DFT results

When a surface Hf atom (bonded to 6 O, and to F of the adsorbate; 3.3 Å below the adsorbate-free surface's top heavy atom) beside intact adsorbed CHF3 on non-crystalline HfO2 carrying 6.7 OH per nm² of surface (adsorbate coverage of 0.84 per nm²) is calculated with r2SCAN on r2SCAN+rVV10 geometries (remark: one small patch, and a learned potential made the glass), the Bader charge on Hf in the ground state is 2.61 e and the final-state Bader charge of Hf, including the core-hole charge is 2.76 e.